DFT results

Ga dangling bond (backed by two As and one O) with Si in place of the Ga near the interface of Al2O3 on cation-terminated In0.5Ga0.5As(001), 0.4 Å into the In0.5Ga0.5As from interface 1, the upper cation-terminated (001) face of In0.5Ga0.5As against Al2O3 by TASK (remark: one site in one model; one charge is only metastable; the same calculation in HSE06 missed its lab check) → thermodynamic charge-state transition energy (0/-1) from the valence band top of In0.5Ga0.5As 2.24 eV